[r2SCAN+U+rVV10] triclinic Li4Ni3Ti5O16(001) slab in P1, no. 1 (remark: may be polar): surface energy = 1.2 J/m²
[DFT (r2SCAN)] tetragonal YSi2(110) slab in I4/mmm, no. 139: adsorption energy of whole NH3 in r2SCAN = -1.03 eV
[DFT (r2SCAN)] trigonal IrCu2 in P-3m1, no. 164: volume = 13 Å³ per atom
[DFT (r2SCAN)] orthorhombic Pt7Ag3 in Amm2, no. 38, interstitial Cl atom (Cl_{i}) (remark: with the framework broken): binding energy of one added Cl atom = -3.44 eV
[r2SCAN+rVV10] monoclinic Hf8ON2(111) slab in C2/m, no. 12: work function = 3.4 eV
[DFT (r2SCAN)] cubic AuSi15C16 in I-43m, no. 217: bulk modulus = 219 GPa
[revTPSS] tetragonal Ti4CuAg in P4/mmm, no. 123: formation energy = -0.1 eV per atom
[evGW0] tetragonal ordered Mg0.5Hg0.5SnP2 in I-4, no. 82: calculated band gap = 1.4 eV
[DD-r2SCANH with spin-orbit coupling] orthorhombic InSbSe3 in Pnma, no. 62: excess of the least direct gap over the band gap by DD-r2SCANH = 0.17 eV
[DFT (r2SCAN)] monoclinic CoGeO3: formation energy = -1.5 eV per atom
[r2SCAN+rVV10] triclinic AgHg8Zn3Se12 in P1, no. 1: density = 7.37 g/cm³, energy above competing phases = 45 meV/atom, cohesive energy = 2.28 eV/atom, states at Fermi level = 0.27 per eV per atom
[DFT (r2SCAN)] tetragonal Nb5W4(110) slab in I4/mmm, no. 139: surface energy = 2.7 J/m²
[r2SCAN+rVV10] monoclinic In6Se7(102) slab in P21/m, no. 11: surface energy = 0.4 J/m²
[DFT (r2SCAN)] trigonal BaMg2Bi2 in P-3m1, no. 164, elements: metals (remark: another defect is cheaper): energy of the cheapest swap of two unlike atoms = 2.89 eV
[DFT (r2SCAN)] rhombohedral Ba3NiO4(0001) slab in R-3c, no. 167: adsorption energy of H on an anion = -1.07 eV
[hybrid DFT (HSE06)] SmTiO3Cl in C2/m (remark: 4f levels left out): calculated least direct gap = 5.02 eV
[r2SCAN+rVV10] monoclinic Tl2MgF8 in C2/m, no. 12: volume = 13 Å³ per atom
[r2SCAN+U] tetragonal MnGeO4 in I41md, no. 109: volume = 9 Å³ per atom
[DFT (r2SCAN)] monoclinic Ca2MnTaO6 in P21/m, no. 11: largest atomic moment = 3.30 μB, magnetisation = 0.00 T, lead of parallel spins over the best other order = -5 meV per magnetic atom
[DFT (r2SCAN)] trigonal Mn6Co5Ga(01-13) slab in P3m1, no. 156: surface energy = 2.3 J/m²
[r2SCAN+rVV10] triclinic Ag2HgSnSe3S(100) slab in P1, no. 1: surface energy = 0.4 J/m²
[r2SCAN+U] monoclinic Li4Fe3Cr3Nb2O16(100) slab in Cm, no. 8: surface energy = 0.9 J/m²
[r2SCAN+U] orthorhombic Sr8PbCu7F32 in Immm, no. 71: formation energy = -3.1 eV per atom
[HSEsol] RuZn8Si7Sb16 in I-4: calculated band gap = 0.8 eV
[r2SCAN+rVV10] CoB in Pnma: shear modulus = 168 GPa, Young's modulus = 430 GPa
[r2SCAN+rVV10] monoclinic Ca3Ga2P4 in C2/c, no. 15: density = 3.22 g/cm³, energy above competing phases = 0 meV/atom, cohesive energy = 4.05 eV/atom; vs experiment: density 3.174 g/cm³ (monoclinic, single crystal, 200 K, X-ray density)
[DFT (r2SCAN)] Mn3Fe3Ge2 in P-6m2: largest atomic moment = 3.55 μB, magnetisation = 1.19 T, size of the spin polarisation at Fermi level = 27 %, lead of parallel spins over the best other order = -11 meV per magnetic atom
[DFT (r2SCAN)] orthorhombic Ba4In6O13(010) slab in Iba2, no. 45: surface energy = 1.1 J/m²
[DFT (r2SCAN)] Hf2ZrAs in Cmcm, (170) surface: surface energy = 2.0 J/m²
[DFT (r2SCAN)] tetragonal RbZn4P3 in P4/mmm, no. 123: magnetic moment = 0.0 μB per atom
[DFT (r2SCAN)] Mo2RhB2 in Pnnm, (010) surface: surface energy = 2.8 J/m²
[DFT (r2SCAN)] tetragonal Y2FeAl4Ge2 in I4/mmm, no. 139: magnetic moment = 0.0 μB per atom